compound & space group & functional & result \\
\hline
ScTiCu4GaAl & P4/mmm & r²SCAN & Sc 3d contribution to N(EF) in states per eV per Sc atom 0.39; Ti 3d contribution to N(EF) in states per eV per Ti atom 0.68; Cu 3d contribution to N(EF) in states per eV per Cu atom 0.063; Ga 4s contribution to N(EF) in states per eV per Ga atom 0.012; Ga 4p contribution to N(EF) in states per eV per Ga atom 0.18; Al 3p contribution to N(EF) in states per eV per Al atom 0.16 \\
Ag4Mg3Y & P4/mmm, tetragonal & r²SCAN & Y 4d contribution to N(EF) in states per eV per Y atom 1.28; Ag 4d contribution to N(EF) in states per eV per Ag atom 0.043 \\
Sn6Mn6Sc & P6/mmm, hexagonal & r²SCAN & Sc 3d contribution to N(EF) in states per eV per Sc atom 0.77; Mn 3d contribution to N(EF) in states per eV per Mn atom 0.68; Sn 5s contribution to N(EF) in states per eV per Sn atom 0.024; Sn 5p contribution to N(EF) in states per eV per Sn atom 0.26 \\
FeCo4Ge & C2/m & r²SCAN & Fe 3d contribution to N(EF) in states per eV per Fe atom 0.23; Co 3d contribution to N(EF) in states per eV per Co atom 0.88; Ge 4s contribution to N(EF) in states per eV per Ge atom 0.048; Ge 4p contribution to N(EF) in states per eV per Ge atom 0.21 \\
CuAg3Au4 & I4/mmm & r²SCAN & Cu 3d contribution to N(EF) in states per eV per Cu atom 0.091; Ag 4d contribution to N(EF) in states per eV per Ag atom 0.041; Au 5d contribution to N(EF) in states per eV per Au atom 0.082 \\
Cr2BiGeO8 & Cmmm, orthorhombic & r2SCAN+U & Bi 6s contribution to N(EF) in states per eV per Bi atom 0.005; Bi 6p contribution to N(EF) in states per eV per Bi atom 0.013; Cr 3d contribution to N(EF) in states per eV per Cr atom 0.62; Ge 4s contribution to N(EF) in states per eV per Ge atom 0.004; Ge 4p contribution to N(EF) in states per eV per Ge atom 0.021; O 2p contribution to N(EF) in states per eV per O atom 0.18 \\
Sn4MgY4 & Pnma, orthorhombic & r²SCAN & Y 4d contribution to N(EF) in states per eV per Y atom 0.81; Sn 5s contribution to N(EF) in states per eV per Sn atom 0.015; Sn 5p contribution to N(EF) in states per eV per Sn atom 0.24 \\
In6Zn2RhZr2 & P4/mmm, tetragonal & r²SCAN & Zr 4d contribution to N(EF) in states per eV per Zr atom 0.70; Rh 4d contribution to N(EF) in states per eV per Rh atom 0.42; Zn 3d contribution to N(EF) in states per eV per Zn atom 0.009; In 5s contribution to N(EF) in states per eV per In atom 0.023; In 5p contribution to N(EF) in states per eV per In atom 0.19 \\
ZnRhNb2 & P4/mmm, tetragonal & r²SCAN & Nb 4d contribution to N(EF) in states per eV per Nb atom 0.88; Rh 4d contribution to N(EF) in states per eV per Rh atom 0.68; Zn 3d contribution to N(EF) in states per eV per Zn atom 0.024 \\
AlRh3Hf2 & P-3m1, trigonal & r²SCAN & Hf 5d contribution to N(EF) in states per eV per Hf atom 0.45; Rh 4d contribution to N(EF) in states per eV per Rh atom 0.51; Al 3p contribution to N(EF) in states per eV per Al atom 0.28 \\
Sn4Ag4Ca3 & Immm, orthorhombic & r²SCAN & Ca 3d contribution to N(EF) in states per eV per Ca atom 0.23; Ag 4d contribution to N(EF) in states per eV per Ag atom 0.044; Sn 5s contribution to N(EF) in states per eV per Sn atom 0.025; Sn 5p contribution to N(EF) in states per eV per Sn atom 0.36 \\
RhSr2Ge & R3m, rhombohedral & r2SCAN+rVV10 & Sr 4d contribution to N(EF) in states per eV per Sr atom 0.57; Rh 4d contribution to N(EF) in states per eV per Rh atom 0.80; Ge 4s contribution to N(EF) in states per eV per Ge atom 0.044; Ge 4p contribution to N(EF) in states per eV per Ge atom 0.88 \\
Mg3Pd2Au & P4/mmm & r²SCAN & Pd 4d contribution to N(EF) in states per eV per Pd atom 0.19; Au 5d contribution to N(EF) in states per eV per Au atom 0.052 \\
SnCoMg & Pnma, orthorhombic & r²SCAN & Co 3d contribution to N(EF) in states per eV per Co atom 0.52; Sn 5s contribution to N(EF) in states per eV per Sn atom 0.018; Sn 5p contribution to N(EF) in states per eV per Sn atom 0.21 \\
V4Ge2C & Pbam, orthorhombic & r²SCAN & V 3d contribution to N(EF) in states per eV per V atom 0.93; Ge 4s contribution to N(EF) in states per eV per Ge atom 0.006; Ge 4p contribution to N(EF) in states per eV per Ge atom 0.097; C 2p contribution to N(EF) in states per eV per C atom 0.029 \\
Zn3Au2Y2 & C2/m, monoclinic & r²SCAN & Y 4d contribution to N(EF) in states per eV per Y atom 0.90; Au 5d contribution to N(EF) in states per eV per Au atom 0.058; Zn 3d contribution to N(EF) in states per eV per Zn atom 0.007 \\
Ni2BaSbAs & P4/nmm, tetragonal & r²SCAN & Ba 5d contribution to N(EF) in states per eV per Ba atom 0.46; Ni 3d contribution to N(EF) in states per eV per Ni atom 0.81; Sb 5s contribution to N(EF) in states per eV per Sb atom 0.023; Sb 5p contribution to N(EF) in states per eV per Sb atom 0.60; As 4s contribution to N(EF) in states per eV per As atom 0.064; As 4p contribution to N(EF) in states per eV per As atom 0.36 \\
PdMoTi4 & P4/mmm, tetragonal & r²SCAN & Ti 3d contribution to N(EF) in states per eV per Ti atom 1.14; Mo 4d contribution to N(EF) in states per eV per Mo atom 1.26; Pd 4d contribution to N(EF) in states per eV per Pd atom 0.16 \\
BiPd5Se2 & I4/mmm, tetragonal & r2SCAN+rVV10 & Pd 4d contribution to N(EF) in states per eV per Pd atom 0.38; Bi 6s contribution to N(EF) in states per eV per Bi atom 0.037; Bi 6p contribution to N(EF) in states per eV per Bi atom 0.41; Se 4p contribution to N(EF) in states per eV per Se atom 0.59 \\
CuIrRhMg3Y3 & P-6, hexagonal & r²SCAN & Y 4d contribution to N(EF) in states per eV per Y atom 0.91; Rh 4d contribution to N(EF) in states per eV per Rh atom 0.35; Ir 5d contribution to N(EF) in states per eV per Ir atom 0.30; Cu 3d contribution to N(EF) in states per eV per Cu atom 0.075 \\
Sn3In4 & R-3m, rhombohedral & r²SCAN & In 5s contribution to N(EF) in states per eV per In atom 0.094; In 5p contribution to N(EF) in states per eV per In atom 0.37; Sn 5s contribution to N(EF) in states per eV per Sn atom 0.055; Sn 5p contribution to N(EF) in states per eV per Sn atom 0.49 \\
NiZnGa & Amm2 & r²SCAN & Ni 3d contribution to N(EF) in states per eV per Ni atom 0.54; Zn 3d contribution to N(EF) in states per eV per Zn atom 0.010; Ga 4s contribution to N(EF) in states per eV per Ga atom 0.049; Ga 4p contribution to N(EF) in states per eV per Ga atom 0.40 \\
ZnCu6O8 & Fm-3m, cubic & r²SCAN & Cu 3d contribution to N(EF) in states per eV per Cu atom 0.21; Zn 3d contribution to N(EF) in states per eV per Zn atom 0.021; O 2p contribution to N(EF) in states per eV per O atom 0.19 \\
FeY2Si & Amm2, orthorhombic & r²SCAN & Y 4d contribution to N(EF) in states per eV per Y atom 0.17; Fe 3d contribution to N(EF) in states per eV per Fe atom 0.12; Si 3p contribution to N(EF) in states per eV per Si atom 0.11 \\